{"formula": "Ru", "sg": "P63/mmc", "case": "cleavage through a sheet of Cu on Ru sites in the (0001) plane, 3.95 Cu per nm² or 1 per 4 primitive cells of the plane, neutral cell, cut between atomic planes 2.13 Å apart", "xc": "r²SCAN", "unrelaxed E_sep (opening δ = 0.25 Å) [J/m2]": 0.438, "unrelaxed E_sep (opening δ = 0.45 Å) [J/m2]": 1.095, "unrelaxed E_sep (opening δ = 0.52 Å) [J/m2]": 1.340, "unrelaxed E_sep (opening δ = 0.65 Å) [J/m2]": 1.793, "unrelaxed E_sep (opening δ = 0.9 Å) [J/m2]": 2.605, "unrelaxed E_sep (opening δ = 1.4 Å) [J/m2]": 3.822}
{"formula": "bare (0001)-oriented slab of hexagonal La₂O₃", "case": "surface O atom (bonded to 6 La; 1.9 Å below the adsorbate-free surface's top heavy atom) beside the adsorbed product of the step Hf(NMe2)4 → Hf(NMe2)3* + NMe2*, surface concentration Γ = 0.83 nm⁻²", "xc": "r2SCAN ΔSCF on r2SCAN+rVV10 geometries", "remark": "its lab check passed, but had no case like this; the substrate's O line converged slowly; the product may have lower forms; a little less sure, as it converged slowly", "O 1s CLS relative to the substrate component [eV]": -0.19, "core-hole screening contribution to the O 1s BE shift relative to the substrate signal [eV]": -0.23}
{"formula": "amorphous Al₂O₃ surface at a coverage of 7.2 OH per nm²", "case": "surface O atom (bonded to 2 Al, and to Ti of the adsorbate; accepting an H bond from O; 2.4 Å below the adsorbate-free surface's top heavy atom) beside intact adsorbed TiCl4, surface concentration Γ = 0.90 nm⁻²", "xc": "PBEsol ΔSCF on r2SCAN+rVV10 geometries", "remark": "its lab check passed, but had no case like this; one small patch, and a learned potential made the glass; the surface is metastable, as it has a lower form", "BE(O 1s) relative to E_vac of the surface prior to adsorption (single-line experimental calibration) [eV]": 536.09, "O 1s CLS relative to the substrate component [eV]": 0.05}
{"formula": "gas-phase EI fragmentation SiOI₂ + e⁻ → [SiOI]⁺ + I + 2e⁻", "xc": "B2GP-PLYP-D3(BJ)//ωB97X-D3(BJ)", "remark": "not checked against measurements", "thermodynamic threshold (T = 0 K) [eV]": 11.34}
{"formula": "reaction SiCl* → Cl* + Si* on Si/Ti-terminated Ti5Si3(0001)", "xc": "harmonic transition-state theory on r2SCAN+rVV10//rev-vdW-DF2", "remark": "the same calculation in rev-vdW-DF2 missed its lab check on barriers; run without spin, with rev-vdW-DF2's change with spin added; the program warned about an electronic state; the barrier may be too low, as DFT didn't follow the whole path", "decadic logarithm of the forward rate coefficient in s⁻¹ at 200 °C": 11.6, "decadic logarithm of the forward rate coefficient in s⁻¹ at 300 °C": 11.8, "decadic logarithm of the forward rate coefficient in s⁻¹ at 400 °C": 11.9, "300 °C reverse rate constant per site at unit coverages, log10(k/s⁻¹)": -1.4}
{"formula": "reaction Mo(N(CH3)2)4(g) + 3 Zn(C2H5)2(g) → Mo(s) + 3 Zn(g) + HN(CH3)2(g) + 15/2 C2H4(g) + 3 HCN(g) + 7 H2(g)", "xc": "ωB97M(2) with measured sublimation enthalpies", "remark": "the same calculation in ωB97M-V missed its lab check", "reaction enthalpy at 298 K [eV]": 10.18}
{"formula": "one Cu atom replacing one Al atom 5.8 Å under the Al-terminated (100) face of RuAl", "xc": "rev-vdW-DF2", "height of the copper atom over the uppermost atoms of the pristine surface [Å]": -5.80, "off-site displacement of Cu [Å]": 0.00, "closest copper–ruthenium contact distance [Å]": 2.57, "closest copper–aluminum contact distance [Å]": 2.96, "net Bader charge of Cu [e]": 0.05, "maximum host-atom displacement [Å]": 0.03}
{"formula": "oxygen interstitial defect in amorphous In-Ga-Zn oxide of metal composition In:Ga:Zn = 3:2:1", "case": "at a site where it rests at charge 0 as a peroxide ion, with O bonded to In at 2.35 Å, In at 2.38 Å, In at 2.44 Å, and O bonded to In at 2.13 Å, In at 2.17 Å, In at 2.43 Å, Fermi level at the conduction band minimum, against ½O2", "xc": "DD-PBE0", "remark": "a learned potential made the glass; not checked against measurements, and a related check on crystals missed; one site in one model", "formation energy in charge state 0 [eV]": 1.20, "formation energy in charge state -2 [eV]": -1.64}
{"formula": "Pt", "sg": "Fm-3m", "case": "N trapped at a vacancy, N next to 4 Pt", "xc": "r²SCAN", "remark": "run without spin, though r2SCAN would give the crystal moments", "N LVM energy (lowest of 3 modes, fixed host) [meV]": 81, "N vibrational energy ħω (middle of three modes, frozen host lattice) [meV]": 81, "vibrational quantum hν of N in a rigid host (stiffest of three modes) [meV]": 82}
{"formula": "gas-phase silyl group transfer between SiHCl₃ and Si₂Cl₆ producing SiHCl₂SiCl₃ and SiCl₄", "xc": "CCSD(T)//ωB97X-D3(BJ)", "remark": "not checked against measurements", "ΔHr(T = 298 K) [kJ mol⁻¹]": 8.0}
{"formula": "MnP-type palladium monosilicide", "sg": "Pnma", "xc": "r2SCAN + SOC + Boltzmann transport", "remark": "the same calculation in r2SCAN missed its lab check", "electron mean free path λ along a at 295 K, from the ρλ product and the phonon-limited resistivity [nm]": 8.85, "electron mean free path in the b direction at 295 K, as the ρλ product over the electron-phonon resistivity [nm]": 8.82, "c-axis electron mean free path at 295 K, ρλ/ρph [nm]": 10.0, "current-weighted electron mean free path along the a axis at 295 K [nm]": 9.29, "b-axis electron mean free path at 295 K (current-weighted average) [nm]": 9.29, "current-weighted average electronic mean free path in the c direction at 295 K [nm]": 10.3}
{"formula": "hafnon (hafnium orthosilicate)", "case": "H interstitial adjacent to a Hf vacancy defect, charge -3, C1 symmetry, local vibrational mode: the only one, mainly a stretch of O-H", "xc": "HSE06 at r2SCAN's lattice", "harmonic vibrational frequency [1/cm]": 3642}
{"formula": "a-InGaZnO (In:Ga:Zn = 2:3:1)", "case": "O atom (neighbours Zn at 1.85 Å (which has 3 O), In at 2.06 Å (4 O), In at 2.10 Å (6 O); 3.24 Å from the defect) at an O vacancy holding one H (charge 0; as H on metal; the missing O was bonded to 1 In and 2 Ga; nearest metals In at 2.0 Å, Zn at 2.2 Å, In at 3.1 Å, Ga at 3.2 Å and Ga at 3.2 Å)", "xc": "r²SCAN", "remark": "a learned potential made the glass; this form is never the stable one in HSE06", "s-orbital spin population in the atom's PAW sphere [electrons]": 0.007, "p-orbital spin population in the atom's PAW sphere [electrons]": 0.050}
{"formula": "ionizing collision of an electron with a free TeBr(NH₂) molecule producing Te(NH₂) + Br⁺ + 2e", "xc": "CCSD(T)//ωB97X-D3(BJ)", "remark": "not checked against measurements", "thermodynamic threshold (T = 0 K) [eV]": 13.93}
{"formula": "pristine iridium (111) substrate", "case": "surface Ir atom (bonded to 9 Ir, and to C and Ru of the adsorbate; 0.2 Å above the adsorbate-free surface's top heavy atom; one of 2 alike) beside intact adsorbed RuCp2, surface concentration Γ = 0.98 nm⁻²", "xc": "r2SCAN on r2SCAN+rVV10 geometries", "remark": "partly dissociated, with a bond stretched by over 18%; at best metastable, as a reacted form is lower", "Bader atomic charge q(Ir) in the electronic ground state [e]": -0.03, "Bader charge of Ir with the core hole (hole charge included) [e]": -0.18, "spread of the Ir 4f7/2 initial-state shifts across like atoms (highest minus lowest) [eV]": 0.08}
{"formula": "cyclic adsorbate cyclo[CH₂CH₂CH₂CH₂CH₂CH₂] on a Co(0001) slab", "xc": "detailed balance with unit sticking on rev-vdW-DF2", "remark": "this method missed its lab check on binding energies", "log10(kd/s⁻¹) for desorption at 200 °C": 9.1, "log10(kd/s⁻¹) for desorption at 300 °C": 10.2, "log10(kd/s⁻¹) for desorption at 400 °C": 10.8}
{"formula": "amorphous Ga₂O₃ (a-Ga₂O₃)", "case": "Ga atom (bonded to 5 O; 2.39 Å from the defect) at an O vacancy holding one H (charge -1; as H on metal; the missing O was bonded to 3 Ga; nearest metals Ga at 1.8 Å, Ga at 1.9 Å, Ga at 2.4 Å, Ga at 3.3 Å and Ga at 3.6 Å)", "xc": "r²SCAN", "remark": "such values missed their lab check; a learned potential made the glass; metals trap two of the electrons, and in HSE06 such forms are almost never as stable as charge +1; the sign means little, as η is near 1", "⁷¹Ga quadrupolar coupling constant C_Q [MHz]": 6.6, "electric field gradient asymmetry parameter": 1}
{"formula": "Zr_ad on Al/Zr-terminated ZrAl(001) (CrB prototype)", "case": "bulk-truncated surface", "xc": "PBEsol + transition-state theory with r2SCAN vibrations", "remark": "the same calculation in r2SCAN missed its lab check on pure metals' adatoms; its lowest form is Zr on Al's site plus Al adatom; this ideal face wouldn't be stable in equilibrium", "decimal logarithm of the defect diffusivity in cm²/s for surface migration along [100] at 300 °C": -16.5}
{"formula": "O occupying an interstitial site at the coincidence boundary between Al₃Sc(111) and Ti-terminated TiN(111)", "case": "solute coverage 1 atom per 0.87 nm², 1:4 coincidence cell, 0° rotation, TiN strained -3.4% and -3.4%", "xc": "r²SCAN", "remark": "this method missed its lab check; an idealized interface, with no sites tried inside the TiN; the conductor would break within itself first", "Rice-Wang change in work of separation per solute atom, solute on the Al₃Sc fracture surface (negative if embrittling) [eV]": -1.16, "change in work of separation per unit area, solute on the Al₃Sc fracture surface [J/m2]": -0.21}
{"formula": "fcc Cu Σ11(113)[11̄0] STGB", "xc": "PBEsol", "remark": "the same calculation in r2SCAN missed its lab check", "interfacial energy of the grain boundary [J/m2]": 0.361}
{"formula": "a-SiO₂ with a surface OH coverage of 4.1 per nm²", "case": "inhibitor layer of (tert-butyl)(dimethylamino)dimethylsilane (bound by SiMe2(tBu)(NMe2) + H* → SiC6H15* + C2H7N), lateral cell area 1.45 nm², 0.7 molecules per square nanometre", "xc": "r2SCAN+rVV10", "remark": "one patch of a glass that a learned potential made; the slab has a lower form", "⟨d(Si–O)⟩ for bonds to the surface [Å]": 1.65, "mean charge of a molecule's largest adsorbed fragment from Bader analysis [e]": 0.90, "dipole moment change per cell with respect to the uninhibited surface (positive end outward = positive) [e Å]": 0.18}
{"formula": "gaseous RhFCl⁺", "case": "triplet, cation of: chlorofluororhodium", "xc": "PBE0-D3(BJ)//ωB97X-D3(BJ)", "remark": "the singlet is spin-contaminated, so the true gap is probably about twice this; a ground state's spin is unsure", "electronic energy of the singlet state with respect to the triplet state [eV]": 0.25}
{"formula": "GeAsSe", "sg": "Pnna", "case": "I at the Se position", "xc": "r2SCAN+rVV10 with HSE06 band edges", "remark": "this method missed its lab check on levels", "ZPL position for hole capture by a center of charge -1 [eV]": 1.48, "Franck–Condon shift for hole capture at charge -1 [eV]": 0.29, "mean phonon energy ħω for hole capture at q = -1 [meV]": 16, "lower-bound estimate of the Huang–Rhys parameter S for hole trapping in charge state -1": 17.3, "classical NMP hole-capture barrier (initial charge state -1) [eV]": 1.26, "FWHM at room temperature of the luminescence from hole capture by a centre of charge -1 [eV]": 0.29}
{"formula": "amorphous In-Zn oxide (In:Zn = 1:3)", "case": "O atom (bonded to 3 In and 1 Zn; 3.79 Å from the defect) at interstitial H (charge +1; as a hydroxyl; nearest metals Zn at 2.3 Å, In at 2.7 Å, Zn at 2.7 Å, Zn at 2.8 Å and In at 2.8 Å)", "xc": "r²SCAN", "remark": "not checked against measurements; a learned potential made the glass; without the cell's charged background, about 0.2 eV higher per unit of positive charge; with the core hole its sign may differ", "initial-state O 1s core-level binding energy shift relative to the O average in the defect-free film [eV]": 0.10, "ΔEB(O 1s, initial state) with respect to the same site in the defect-free cell [eV]": 0.02}